{"compound": "tetragonal Ca2ZnCu11Ge4", "space_group": "I4/mmm", "method": "DFT-r2SCAN", "remark": "doubtful", "alloy formation enthalpy from the P4/mmm parent compounds CaCu6Ge2 and CaZn6Ge2 [meV/atom]": -26.82}